First-principles data

Si3CCl7 [C2/c]; r²SCAN+rVV10; Bader partial charge averaged over Si sites 2.70 e; Bader partial charge averaged over C sites -2.79 e; Bader partial charge averaged over Cl sites -0.76 e
cubic SmAg₂In [#225]; DFT (r2SCAN); Bader partial charge averaged over Sm sites 1.49 e; Bader partial charge averaged over Ag sites -0.69 e; Bader partial charge averaged over In sites -0.11 e
triclinic C₁₃H₁₃F₂IN₂ [#2]; r²SCAN+rVV10; Bader partial charge averaged over C sites 0.23 e; Bader partial charge averaged over H sites 0.06 e; Bader partial charge averaged over N sites -1.30 e; Bader partial charge averaged over I sites 0.23 e; Bader partial charge averaged over F sites -0.69 e
tetragonal LaPd₁₂ [#139]; DFT (r2SCAN); Bader partial charge averaged over La sites 1.74 e; Bader partial charge averaged over Pd sites -0.14 e
triclinic bismuth triazide (Bi(N₃)₃) [#2]; r²SCAN+rVV10; Bader partial charge averaged over Bi sites 1.92 e; Bader partial charge averaged over N sites -0.21 e
trigonal HgGeTeO₆ [#149]; DFT (r2SCAN); Bader partial charge averaged over Hg sites 1.27 e; Bader partial charge averaged over Ge sites 2.54 e; Bader partial charge averaged over Te sites 3.41 e; Bader partial charge averaged over O sites -1.20 e
tetragonal calcium metatantalate (CaTa₂O₆) [#136]; DFT (r2SCAN); Bader partial charge averaged over Ca sites 1.61 e; Bader partial charge averaged over Ta sites 3.05 e; Bader partial charge averaged over O sites -1.29 e
monoclinic BaScF₅ [#15]; DFT (r2SCAN); Bader partial charge averaged over Ba sites 1.74 e; Bader partial charge averaged over Sc sites 2.27 e; Bader partial charge averaged over F sites -0.80 e
monoclinic Cs₂PrSmSe₄ [#10]; r²SCAN+rVV10; Bader partial charge averaged over Cs sites 0.77 e; Bader partial charge averaged over Pr sites 1.90 e; Bader partial charge averaged over Sm sites 1.89 e; Bader partial charge averaged over Se sites -1.33 e
Ni7Ge2Si [I4/mmm]; DFT (r2SCAN); Bader partial charge averaged over Ni sites -0.09 e; Bader partial charge averaged over Ge sites 0.10 e; Bader partial charge averaged over Si sites 0.43 e
monoclinic Ni₂P₅O₁₅ [#13]; r²SCAN+U; Bader partial charge averaged over Ni sites 1.58 e; Bader partial charge averaged over P sites 3.89 e; Bader partial charge averaged over O sites -1.51 e
MgNiAl4 [Pmma]; DFT (r2SCAN); Bader partial charge averaged over Mg sites 1.53 e; Bader partial charge averaged over Ni sites -4.32 e; Bader partial charge averaged over Al sites 0.70 e
monoclinic Y₂Ni₂Cu [#15]; DFT (r2SCAN); Bader partial charge averaged over Y sites 1.51 e; Bader partial charge averaged over Ni sites -1.10 e; Bader partial charge averaged over Cu sites -0.82 e
Sc7GaI12 [R-3]; r²SCAN+rVV10; Bader partial charge averaged over Sc sites 1.56 e; Bader partial charge averaged over Ga sites -2.33 e; Bader partial charge averaged over I sites -0.72 e
rhombohedral ZnAl₁₀O₁₆ [#160]; DFT (r2SCAN); Bader partial charge averaged over Zn sites 1.33 e; Bader partial charge averaged over Al sites 2.58 e; Bader partial charge averaged over O sites -1.70 e
trigonal MgAu₂ZnGa [#156]; DFT (r2SCAN); Bader partial charge averaged over Mg sites 1.62 e; Bader partial charge averaged over Au sites -1.28 e; Bader partial charge averaged over Zn sites 0.45 e; Bader partial charge averaged over Ga sites 0.48 e
monoclinic MnPd₂Au₂ [#12]; DFT (r2SCAN); Bader partial charge averaged over Mn sites 1.04 e; Bader partial charge averaged over Pd sites -0.18 e; Bader partial charge averaged over Au sites -0.34 e
Ag4SnSe4 [Cmcm]; r²SCAN+rVV10; Bader partial charge averaged over Ag sites 0.34 e; Bader partial charge averaged over Sn sites 1.26 e; Bader partial charge averaged over Se sites -0.65 e
orthorhombic LaCu₃Al₂ [#63]; DFT (r2SCAN); Bader partial charge averaged over La sites 1.51 e; Bader partial charge averaged over Cu sites -1.38 e; Bader partial charge averaged over Al sites 1.31 e
tetragonal Sr₂Pt₃InGa₄ [#115]; DFT (r2SCAN); Bader partial charge averaged over Sr sites 1.42 e; Bader partial charge averaged over Pt sites -1.37 e; Bader partial charge averaged over In sites 0.13 e; Bader partial charge averaged over Ga sites 0.28 e
triclinic Cs₂RbIF₆ [#2]; DFT (r2SCAN); Bader partial charge averaged over Cs sites 0.90 e; Bader partial charge averaged over Rb sites 0.91 e; Bader partial charge averaged over I sites 1.88 e; Bader partial charge averaged over F sites -0.77 e
monoclinic Ra₂AlAmO₅ [#4]; DFT (r2SCAN); Bader partial charge averaged over Ra sites 1.59 e; Bader partial charge averaged over Al sites 2.53 e; Bader partial charge averaged over Am sites 1.99 e; Bader partial charge averaged over O sites -1.54 e
tetragonal Ni₉AlSb₂ [#123]; DFT (r2SCAN); Bader partial charge averaged over Ni sites -0.30 e; Bader partial charge averaged over Al sites 1.96 e; Bader partial charge averaged over Sb sites 0.36 e
La3Pt2Cu2Ge4 [Immm]; DFT (r2SCAN); Bader partial charge averaged over La sites 1.55 e; Bader partial charge averaged over Pt sites -0.92 e; Bader partial charge averaged over Cu sites -0.49 e; Bader partial charge averaged over Ge sites -0.46 e
cubic Tb₄FeGa₁₂ [#229]; DFT (r2SCAN); Bader partial charge averaged over Tb sites 1.40 e; Bader partial charge averaged over Fe sites -0.08 e; Bader partial charge averaged over Ga sites -0.46 e
orthorhombic Cs₇SbH₂Br₂ [#44]; r²SCAN+rVV10; Bader partial charge averaged over Cs sites 0.73 e; Bader partial charge averaged over Sb sites -1.95 e; Bader partial charge averaged over H sites -0.76 e; Bader partial charge averaged over Br sites -0.83 e
Na4Bi3InTe8 [R-3m]; r²SCAN+rVV10; Bader partial charge averaged over Na sites 0.84 e; Bader partial charge averaged over Bi sites 0.88 e; Bader partial charge averaged over In sites 0.97 e; Bader partial charge averaged over Te sites -0.88 e
W2NiRh [Pmm2]; DFT (r2SCAN); Bader partial charge averaged over W sites 0.56 e; Bader partial charge averaged over Ni sites -0.36 e; Bader partial charge averaged over Rh sites -0.77 e
rhombohedral Rh₂Zn₅ [#166]; DFT (r2SCAN); Bader partial charge averaged over Rh sites -0.72 e; Bader partial charge averaged over Zn sites 0.29 e
Y2Pt9Al16 [Immm]; DFT (r2SCAN); Bader partial charge averaged over Y sites 1.78 e; Bader partial charge averaged over Pt sites -3.80 e; Bader partial charge averaged over Al sites 1.92 e
triclinic Ag₁₃Au₂ [#2]; DFT (r2SCAN); Bader partial charge averaged over Ag sites 0.05 e; Bader partial charge averaged over Au sites -0.34 e
monoclinic Sc₆GeC₂S₃ [#12]; DFT (r2SCAN); Bader partial charge averaged over Sc sites 1.72 e; Bader partial charge averaged over Ge sites -1.69 e; Bader partial charge averaged over C sites -2.19 e; Bader partial charge averaged over S sites -1.43 e